Q: What does vdW-DF-cx give for titanium triselenide (TiSe$_{3}$) [P2$_{1}$/m]?
A: The density is 5.72 g/cm³, the energy above competing phases is 1 meV/atom and the states at Fermi level is 0.30 per eV per atom.

Q: What does r²SCAN, of the electrons alone, at long wavelengths give for Ta$_{2}$Mg$_{3}$O$_{8}$ [I4$_{1}$/a]?
A: The birefringence is 0.014 and the refractive index is 1.947.

Q: What does hybrid DFT (HSE06) give for SBTi (SrBi$_{4}$Ti$_{4}$O$_{15}$) [Cmc2$_{1}$]?
A: The computed least direct gap is 4.20 eV, the computed band gap with spin-orbit coupling is 3.71 eV, the density is 7.32 g/cm³ and the energy above competing phases is 5 meV/atom.
As measured, it has a density of 7.4456 g/cm³ (orthorhombic, four-layer bismuth layer structure, ceramic, X-ray density, X-ray diffraction).

Q: What does Boltzmann equation in the hybrid HSE06 give for HgCu$_{2}$SiTe$_{2}$Se$_{2}$ [Fmm2] (temperature: 300)?
A: The mean lattice thermal conductivity at 300 K by the Boltzmann equation in HSE06 is 0.98 W/(m K), the lattice thermal conductivity in its worst direction at 300 K by the Boltzmann equation in HSE06 is 0.83 W/(m K), the ratio of the best direction's lattice thermal conductivity to the worst's at 300 K by the Boltzmann equation in HSE06 is 1.32, the mean width of the phonons, as a share of their frequency, at 300 K by the Boltzmann equation in HSE06 is 4.70 % and the share of the lattice thermal conductivity that is tunnelling between modes at 300 K by the Boltzmann equation in HSE06 is 11.00 %.

Task: estimate the DFT (r2SCAN) result for the (001) surface of DyV2Fe10 [Immm].
Answer: surface energy 2.22 J/m²

Task: estimate the DFT (r2SCAN) result for NaZnSO$_{4}$F [C2/c].
Answer: net magnetic moment 0.00 μB per atom

Q: What does hybrid DFT (HSE06) give for CdBiO$_{3}$ [R3]?
A: The computed band gap is 1.78 eV.

Q: What does DFT (r2SCAN) give for Rh$_{3}$Fe$_{13}$ (101) [P4/mmm]?
A: The surface energy is 2.43 J/m².